Calculated properties

- product complex of the gas-phase protolysis NiCp(NO) + HI → NiI(NO) + CpH, spin multiplicity 1: r2SCAN-D4//ωB97X-D3(BJ) (remark: not checked against measurements; spin-contaminated) enthalpy minus the summed enthalpies of the isolated reactants, all at 298 K -23.7 kJ/mol
- product complex of the gas-phase ligand exchange Pt(CH3)2(cod) + Al(N(CH3)2)3 → Pt(N(CH3)2)(CH3)(cod) + Al(N(CH3)2)2(CH3), singlet; cod: 1,5-cyclooctadiene: r2SCAN-D4//ωB97X-D3(BJ) (remark: not checked against measurements) enthalpy minus the summed enthalpies of the isolated reactants, all at 298 K -41.6 kJ/mol
- the product complex of the gas-phase protolysis Sc(N(CH3)2)3 + HI → Sc(N(CH3)2)2I + HN(CH3)2, singlet: PW6B95-D3(BJ)//ωB97X-D3(BJ) (remark: not checked against measurements) enthalpy minus the summed enthalpies of the isolated reactants, all at 298 K -256.9 kJ/mol
- initial complex of TiH₃F with BH₃ on the gas-phase ligand-exchange pathway to TiH₄ + BH₂F, spin multiplicity 1: ωB97M-V//ωB97X-D3(BJ) (remark: not checked against measurements) enthalpy minus the summed enthalpies of the isolated reactants, all at 298 K -222.4 kJ/mol
- intermediate of the gas-phase ligand exchange Rh(C2H4)2(acac) + AlCl3 → Rh(C2H4)2Cl + Al(acac)Cl2, singlet, with both the old and the new bonds; acac: acetylacetonate: ωB97M-V//ωB97X-D3(BJ) (remark: not checked against measurements) enthalpy minus the summed enthalpies of the isolated reactants, all at 298 K -147.4 kJ/mol
- the reactant complex of the gas-phase ligand exchange Ti(N(CH3)2)3Cp + AlCl3 → Ti(N(CH3)2)2CpCl + Al(N(CH3)2)Cl2, singlet: PW6B95-D3(BJ)//ωB97X-D3(BJ) (remark: not checked against measurements) enthalpy minus the summed enthalpies of the isolated reactants, all at 298 K -183.3 kJ/mol
- reactant complex of the gas-phase ligand exchange Ir(EtCp)(CO)2 + AlH3 → IrH(CO)2 + AlH2(EtCp), spin multiplicity 1: PW6B95-D3(BJ)//ωB97X-D3(BJ) (remark: not checked against measurements) enthalpy minus the summed enthalpies of the isolated reactants, all at 298 K -85.7 kJ/mol
- intermediate along the protonolysis pathway IrF₆(g) + PH₃(g) → Ir(PH₂)F₅(g) + HF(g), multiplicity 4, sole reacting bonds old Ir-F and new H-F: PW6B95-D3(BJ)//ωB97X-D3(BJ) (remark: not checked against measurements; strong spin-orbit coupling is left out) enthalpy minus the summed enthalpies of the isolated reactants, all at 298 K -28.9 kJ/mol